First-principles data

According to rev-vdW-DF2, the CH3CH2C/Mo(321) adsorption system has a shortest bond from adsorbate C to surface Mo of 2.18 Å, a shortest bond from adsorbate H to surface Mo of 2.05 Å, a longest C-C bond length within the adsorbate of 1.53 Å and a longest C-H bond length within the adsorbate of 1.17 Å.